First-principles data

SrCaAu2Ge2 (space group P-6m2)
functional: DFT (r2SCAN)
rigidity modulus: 38 GPa
modulus of elasticity: 95 GPa

KAgAuP<sub>3</sub> (space group Cc)
functional: r2SCAN+rVV10
rigidity modulus: 20 GPa
modulus of elasticity: 55 GPa

rock salt ytterbium(II) oxide
functional: DFT (r2SCAN)
rigidity modulus: 96 GPa
modulus of elasticity: 231 GPa

Lu<sub>2</sub>ThS<sub>4</sub> (space group P2/m)
functional: DFT (r2SCAN)
rigidity modulus: 44 GPa
modulus of elasticity: 111 GPa